Simulation summary

Formula  Case  Functional  Remark  C_Q (e²qQ/h) of ¹⁷O [MHz]
amorphous InGaZnO4 of low density (5.24 g/cm³)  O atom (bonded to 1 Ga and 3 Zn; 3.78 Å from the defect) at interstitial H (charge +1; as a hydroxyl; nearest metals Zn at 2.5 Å, Zn at 2.6 Å, Zn at 2.6 Å, In at 2.7 Å and In at 3.2 Å)  HSE06 on r²SCAN geometries  such values missed their lab check; a learned potential made the glass; includes a lasting rearrangement of the glass  2.94